Computed values

Q: What does r2SCAN+rVV10 give for a stannite Cu$_{2}$HgSiTe$_{4}$(101) slab?
A: The γ$_{surf}$ is 0.49 J/m2.

Task: estimate the r2SCAN result for a tungstia(100) slab (C2, #5).
Answer: γ$_{surf}$ 0.51 J/m2

Q: What does r2SCAN give for a ScMgZn$_{2}$(110) slab (Fm-3m, #225)?
A: The γ$_{surf}$ is 1.32 J/m2.

Task: estimate the r2SCAN+rVV10 result for a 6H-gallium monoarsenide(10-10) slab (P6$_{3}$mc, #186).
Answer: γ$_{surf}$ 0.92 J/m2
In the lab, GaAs (F-43m) shows a surface energy of 0.76 J/m² (single crystal, (110) face, double cantilever beam).